First-principles data

InGa2AsSb2 [P3m1]
functional: r²SCAN
lowest optical phonon at the zone centre (negative if imaginary): 36.71 cm⁻¹

Sc3Ni2Cd [P4/mmm]
functional: r²SCAN
lowest optical phonon at the zone centre (negative if imaginary): 80.97 cm⁻¹